Simulation summary

## BiSb3Te6, 2D sheet
PBEsol results
conduction band minimum below the vacuum level: 4.35 eV

## molybdenum ditelluride, 2D sheet, +4.5% in-plane uniaxial strain perpendicular to the shortest lattice vector
r2SCAN results
conduction band minimum below the vacuum level: 4.16 eV

## ZnBi2Te4, 2D sheet
HSE06@PBE results
conduction band minimum below the vacuum level: 4.29 eV

## potassium iodide, 2D sheet
r2SCAN results
conduction band minimum below the vacuum level: 1.24 eV

## Ga6Te3Se2S, 2D sheet, in-plane strain: +1%, biaxial
LDA results
remark: doubtful
conduction band minimum below the vacuum level: 4.42 eV

## ordered Hf0.5Zr0.5S2, 2D sheet, in the unit cell of HfTiS4
optB86b-vdW results
conduction band minimum below the vacuum level: 5.52 eV

## thallium gallium disulfide, 2D sheet
PBEsol results
remark: doubtful
conduction band minimum below the vacuum level: 4.41 eV

## Cd2SeTe, sheet
RPBE results
conduction band minimum below the vacuum level: 4.66 eV